DFT results

We ran r2SCAN on CaPdAl6 in P4/mmm (-2.4% biaxial strain in the (001) plane) and found that its cell volume per atom is 18.9 Å^3/atom.

We ran TM on Zr₄CuGa in No. 97 (remark: doubtful: it includes the strain energy of another functional's geometry) and found that its formation energy from the elements is -0.32 eV/atom.